cubic Cu$_{3}$Er$_{3}$Sb$_{4}$ (I$\bar{4}$3d, cubic) by r2SCANh -> volumetric mass density 9.20 g/cc, E$_{compound}$ − E$_{competing}$ phases -13 meV atom⁻¹
Zr3Al (Pm-3m) by r²SCAN -> volumetric mass density 5.95 g/cc, E$_{compound}$ − E$_{competing}$ phases -11 meV atom⁻¹, cohesive energy per atom 5.47 eV per atom, density of states at the Fermi level 0.68 per eV per atom [experiment: density = 5.971 g/cm³ (X-ray density)]